Computed values

HSE06-D3(BJ)//r²SCAN+rVV10 gives trimethylgallium adsorbed on a full inhibitor layer of (dimethylamino)trimethylsilane (bound by SiMe3(NMe2) + H* → SiC3H9* + C2H7N; 2.8 per nm²) on amorphous SiO2 film surface with an areal OH density of 4.1/nm² (in-plane cell area 1.45 nm²) (remark: not checked against measurements; one patch of a glass that a learned potential made; the slab has a lower form) a molecular adsorption energy (negative if bound) of -0.53 eV.